Computed values

In experiments on undoped BeO (P63mc), the band gap is 10.6 eV. We ran hybrid DFT (HSE06) on Be-site Cd in wurtzite BeO (1 in 18) and found that its calculated largest gap near E_F is 7.214 eV and its calculated ε(lowest unoccupied) − ε(highest occupied) is 7.214 eV.

We ran DFT (r2SCAN) on N-site S (site 3 of 4) in Nb4Ta3C3N4 (space group P3m1) (25% S) and found that its DOS within ~0.4 eV of E_F is 0.386 states/eV per atom.

We ran rev-vdW-DF2 on GaB5N6 (space group P-62m) and found that its V/N is 10 Å³/atom.

When Ga4Al3AsSb6 (space group P1) is calculated with hybrid DFT (HSE06), the calculated ε(lowest unoccupied) − ε(highest occupied) is 0.044 eV.

We ran hybrid DFT (HSE06) on Ni-site Rh in wolframite-type MoNiO4 (space group P2/c) (1 in 4) (remark: not the ground state; doubtful: it includes the strain energy of another functional's geometry) and found that its ΔE_sub is 2.3 eV.

We ran HSE03 on Na2BeGeSe4 (space group I-4) (remark: doubtful) and found that its average electron effective mass is 0.28 m₀.

We ran hybrid DFT (HSE06) on a neutral Mo vacancy defect (site 3 of 4) in Mo15Nb (space group Pm-3m) (32-atom cell, Mo-rich) (remark: doubtful: it includes the strain energy of another functional's geometry) and found that its energy of formation is 4.1 eV.

We ran hybrid DFT (HSE06) on Cd2HgSSe2 (space group P3m1) and found that its calculated largest gap near E_F is 0.865 eV and its calculated ε(lowest unoccupied) − ε(highest occupied) is 0.865 eV.

When a neutral Ti vacancy defect (site 2 of 3) in RuMo4Ti3N8 (space group Cm) (32-atom cell) is calculated with DFT (r2SCAN), the mean radial shift ⟨Δr⟩ of the defect's first neighbours (negative if inward) is 0.059 Å and the largest host-atom relaxation distance is 0.168 Å.

We ran DFT (r2SCAN) on Cu2MgSiSe3Te (space group Cm) and found that its average electron effective mass is 0.16 m₀.

When Ni2Nb4S8TeSe3 (space group P1) is calculated with r2SCAN+D3(BJ), the V/N is 20 Å³/atom.

We ran rMS-RPBEl on the (110) facet of MnCr2V (space group F-43m) (8.0 Å film) (remark: doubtful: the run may have ended in a false, metastable or unconverged electronic or spin state) and found that its work function is 4.5 eV.

When La3Fe2Sb3O14 (space group R-3m) is calculated with DFT (r2SCAN), the magnetization M is 0.4 μ_B/atom.

When CaIr2Sn2 (space group P4/nmm) is calculated with DFT-PBEsol, the bulk modulus is 122 GPa.

When the (110) facet of Zn2NbMg (space group P4/mmm) (8.3 Å film) is calculated with mBEEF (remark: doubtful: it includes the strain energy of another functional's geometry), the surface formation energy is 1.4 J/m².

When a neutral Cr-on-Al antisite (next to 12 Al) in CrAl7 (space group Fm-3m) (32-atom cell) is calculated with DFT-PBEsol, the DOS within ~0.4 eV of E_F is 0.493 states/eV per atom, the spin polarization near the Fermi level is -2.04 % and the highest spin moment of any atom is 2.800 μB.

When the (11-20) facet of SnGaZr4C2 (space group P-6m2) (5.0 Å film) is calculated with HSE12s (remark: doubtful), the DOS within ~0.2 eV of E_F is 0.575 states/eV per atom.

We ran MACE-MPA-0 (machine-learned potential) on a neutral O vacancy (site 3 of 4) in HfTiGe2O8 (space group P2) (24-atom cell, from the pure elements) and found that its energy of formation is 3.6 eV.

We ran DFT-PBEsol on a neutral Au vacancy in Ni2AuInSb (space group P3m1) (45-atom cell) and found that its DOS within ~0.4 eV of E_F is 0.457 states/eV per atom.

We ran MACE-MPA-0 (machine-learned potential) on Al3IrLa (space group I4mm) and found that its V/N is 20 Å³/atom.

When Sr2Ba2SiGe (space group P-4m2) is calculated with hybrid DFT (HSE06), the formation energy referenced to the F-43m phases of BaSrSi and BaSrGe is 0.102 meV atom⁻¹.

When Zn-site Al (site 1 of 2) in Zn6Cr (space group I4/mmm) (1 in 24) is calculated with hybrid DFT (HSE06), the DOS within ~0.4 eV of E_F is 0.253 states/eV per atom, the spin polarization near the Fermi level is -3.67 %, the net spin magnetic moment per cell is 0.302 μB and the highest spin moment of any atom is 3.357 μB.

When a neutral N vacancy defect (site 2 of 4) in Nb2Ti3CN4 (space group I4mm) (50-atom cell) is calculated with DFT (r2SCAN), the mean radial shift ⟨Δr⟩ of the defect's first neighbours (negative if inward) is 0.105 Å and the largest host-atom relaxation distance is 0.112 Å.

When the (100) facet of MgBaAsH (space group P4/nmm) (11.0 Å film) is calculated with DFT-PBEsol, the ionization energy is 3.7 eV.

When neutral H at an interstitial site in BaSbAsO6 (space group P312) (27-atom cell) is calculated with DFT (r2SCAN), the calculated largest gap near E_F is 2.116 eV and the calculated ε(lowest unoccupied) − ε(highest occupied) is 0.852 eV.

When the (010) surface of In5P2As2Sb (space group Cm) (8.6 Å film) is calculated with HISS, the calculated minimum direct band gap is 1.890 eV.

We ran HSE12s on HfCaN2 (space group R-3m) and found that its calculated minimum direct band gap is 2.467 eV.

We ran DFT (r2SCAN) on Au-site Pt (site 3 of 3) in Au4AgBa2Sb3 (space group C222) (1 in 12) and found that its a is 6.839 Å, its cell parameter along the b axis is 6.820 Å, its c is 11.07 Å, its average distance from the dopant site to its 5 nearest neighbors is 2.686 Å and its change in average atomic volume is -0.834 %.

When a neutral Si vacancy defect (next to 4 Hf, 1 Si and 4 Ta) in Ta3Hf2Si4 (space group P21/c) (36-atom cell) is calculated with DFT (r2SCAN), the mean radial shift ⟨Δr⟩ of the defect's first neighbours (negative if inward) is -0.018 Å and the largest host-atom relaxation distance is 0.094 Å.

We ran r2SCAN+rVV10 on a 2D form of Ge2BiSb3Te8 (space group Pm) (2 layers) (remark: doubtful) and found that its ionization energy is 5.3 eV.

When Al-site Nb in AlMn (space group Pm-3m) (1 in 16) is calculated with PBEsol+DMFT, the largest screened d-shell local moment in the paramagnetic phase is 2.612 μB and the largest equal-time local magnetic moment of any d shell is 2.993 μB.

When Cs-site Rb in ZrCs2Br5I (space group I4mm) (1 in 8) is calculated with r2SCAN+D3(BJ)-ATM, the ΔE_sub is 0.3 eV.